Simulation summary

[DFT (r2SCAN)] amorphous-phase InGaZnO4, O atom (bonded to 2 In and 1 Ga; 3.08 Å from the defect) at interstitial H (charge -1; as a hydroxyl; nearest metals Zn at 2.4 Å, Ga at 2.6 Å, In at 2.6 Å, In at 2.9 Å and Zn at 3.2 Å) (remark: such values missed their lab check; a learned potential made the glass; it may ionize in a larger cell; metals trap two of the electrons, and in HSE06 such forms are almost never as stable as charge +1; includes a lasting rearrangement of the glass): quadrupole coupling C_Q of ¹⁷O = 3.58 MHz, field-gradient asymmetry η = 0.63